r2SCAN+rVV10 predicts that the reaction BuSH → SBu* + H* (by S-H scission, on the surface's metal atoms; BuSH = butanethiol) on O-precovered W(110) (θ = 0.5 ML, threefold hollows, 2×1 structure) (1.13 nm² cell) has a S–H separation at the saddle point for the bond that breaks of 1.48 angstrom, a lower limit of the transition-state imaginary frequency of 545 cm⁻¹ and a zero-point energy correction to the transition-state energy relative to the separated reactants of -0.07 eV.
scalar-relativistic PBE0 gives the isolated neutral F–V diatomic system (lowest electronic state found, classical scattering by the repulsive part of the potential, by centre-of-mass energy) (remark: not checked against measurements) a MTCS at 100 eV of 2.15 Å², a MTCS at 300 eV of 1.24 Å², a MTCS at 1000 eV of 0.616 Å² and a MTCS at 3000 eV of 0.260 Å².
transition-state theory on CCSD(T)//PBE0-D3(BJ) gives the gas-phase reaction BBr3 + HF → BFBr2 + HBr (remark: not checked against measurements; the barrier from the reactants' complex may be much higher) a log10 of the effective first-order rate constant in s⁻¹ for 100 Pa of coreactant at 200 °C of -4.1, a log10 of the effective first-order rate constant in s⁻¹ for 100 Pa of coreactant at 300 °C of -2.8 and a log10 of the effective first-order rate constant in s⁻¹ for 100 Pa of coreactant at 400 °C of -1.9.
r2SCAN+rVV10 predicts that layer-ordered wurtzite AlN with Y on 8.33% of cation sites, all in every second (0001) cation layer (stress-free, Al44Y4N48 cell) has a static dielectric constant in the c-plane, strain-clamped of 8.52 and an ε33^S (static) of 9.92.
r2SCAN+rVV10 gives a shorted capacitor of polar (Pca21) Hf0.5Zr0.5O2 (001) between V-ended VN(111) electrodes (8 cation planes thick, ordered alloy, rock-salt VN strained to fit the film, abrupt single-domain model, polarization counted from cubic fluorite, at the interface that the polarization points toward) (remark: not checked against measurements) a vertical distance between the outermost film cations and the electrode's surface plane of 2.49 angstrom, a first-layer buckling of the electrode of 0.28 angstrom, a Bader charge summed over the near half of the electrode, per interface area of 1.63 e/nm², a Bader atomic charge averaged over the film's outermost O atoms of -1.33 e and a max. height of film O above the film's terminating cation layer of 0.97 angstrom.
r2SCAN-D4//ωB97X-D3(BJ) predicts that the gas-phase dissociation C2F3Br → CFBrCF + F (parent molecule: bromotrifluoroethylene) (remark: not checked against measurements) has a bond cleavage energy at 0 K of 5.26 eV.
r2SCAN with spin–orbit coupling gives C54 titanium disilicide [Fddd] (with a the shortest axis and c the longest) (remark: not checked against measurements) a Sharvin conductance per unit area through the (111) plane of 0.640 ×10¹⁵ S/m² and a ballistic conductance per area, mean over all planes of 0.618 ×10¹⁵ S/m².
rev-vdW-DF2 predicts that C₂H₅(ads) on β-Mo₂N(001) (Mo/N-term.) has a shortest C–Mo bond length between adsorbate and surface of 2.22 angstrom, a shortest H–Mo bond length between adsorbate and surface of 2.17 angstrom, a r_max(C–H), adsorbate-internal bonds of 1.14 angstrom and a d(C–C) in the adsorbate of 1.52 angstrom.
PBEsol + Boltzmann transport with a constant mean free path predicts that orthorhombic AlAuLa [Pnma] (r2SCAN structure, axes b < c < a) (remark: the same calculation in r2SCAN missed its lab check) has an ordinary Hall coefficient R0 at 295 K in a weak field parallel to a (negative for electron-like carriers) of 0.895 ×10⁻¹⁰ m³/C, a 295 K ordinary Hall coeff. (low field, B along b, − for electrons, + for holes) of -2.04 ×10⁻¹⁰ m³/C, an ordinary Hall resistivity per unit field ρH/B at 295 K for weak B along c (negative for electron-like conduction) of 2.20 ×10⁻¹⁰ m³/C and a low-field ordinary Hall constant at 295 K, averaged over field directions (positive if hole-like) of 0.352 ×10⁻¹⁰ m³/C.
r²SCAN predicts that Zn_Ir at the unstable stacking fault along the 1/6[11-2] slip path on (111) in cubic iridium [Fm-3m] has a net atomic charge of Zn from Bader analysis, site nearest the fault plane of 0.68 e, a shortest interatomic distance from Zn at the site adjacent to the fault plane (closest site) of 2.675 angstrom, a Bader charge on Zn in the bulk-like region far from the fault of 0.70 e, a dNN(Zn) far from the fault of 2.716 angstrom and a V_rel (far from the fault) of -0.6 Å3.
r2SCAN+rVV10//rev-vdW-DF2 predicts that the C(CH₂CH₃)CH₂CH₂CH₂CH ring adsorbed on Mo(110) (remark: the same calculation in rev-vdW-DF2 missed its lab check) has an adsorption energy (negative values indicate binding) of -1.97 eV and a ΔEf [CH₄(g)/H₂(g) reference] of 4.69 eV.
r²SCAN gives an O atom (bonded to 3 In and 1 Zn; 2.90 Å from the defect) at interstitial H (charge -1; as a hydroxyl; nearest metals Zn at 2.5 Å, In at 2.7 Å, Zn at 2.7 Å, In at 3.0 Å and Ga at 3.1 Å) in non-crystalline In–Ga–Zn oxide with [In]:[Ga]:[Zn] = 2:2:1 (remark: such values missed their lab check; a learned potential made the glass; metals trap two of the electrons, and in HSE06 such forms are almost never as stable as charge +1) an oxygen-17 quadrupolar coupling C_Q of 1.68 MHz and a quadrupolar asymmetry parameter ηQ of 0.54.
unimolecular rate theory on CCSD(T)//PBE0-D3(BJ) predicts that gaseous Si(CH3)3(OC(CF3)(CHC(CF3)(O))) (10 Pa in 100 Pa of N2) (remark: the same calculation in ωB97M-V missed its lab check on main-group rates; faster routes may be missing) has a log10(k_max / s⁻¹) for total one-step unimolecular decomposition at 100 °C, with k_max an upper bound of -3.3, a log10(k_max / s⁻¹) for total one-step unimolecular decomposition at 200 °C, with k_max an upper bound of 1.1, a log10(k_max / s⁻¹) for total one-step unimolecular decomposition at 300 °C, with k_max an upper bound of 3.9, a log10(k_max / s⁻¹) for total one-step unimolecular decomposition at 400 °C, with k_max an upper bound of 5.9 and a conservative (lower-bound) decomposition temperature, total one-step unimolecular rate of 0.01 s⁻¹ of 125 °C.
ωB97M-V//ωB97X-D3(BJ) predicts that the gas-phase dissociation IrClBr2⁺ → IrClBr + Br⁺ (remark: not checked against measurements; a ground state's spin is unsure) has a 0 K dissociation energy of 4.10 eV.
r2SCAN on HSE06 geometries predicts that the B_Si-V_O complex in sinoite (disilicon dinitride oxide) (charge 0, spin 1/2, about C1 symmetry, nucleus: Si with 3 N at 1.73 to 1.74 Å, with the most spin) has an atomic spin population (Voronoi partitioning) of 0.647 electrons.
ωB97M-V/C-PCM//B3LYP-D4 gives the reaction of Si(NH₂)₂F-NH₂ (SiN cluster model) with liquid water to break the Si-N bond (3 further explicit waters, in pure water, associative path) (remark: this method missed its lab check) a Gibbs free energy change from the separated reactants to the product complex at 25 °C of -63.3 kJ mol⁻¹.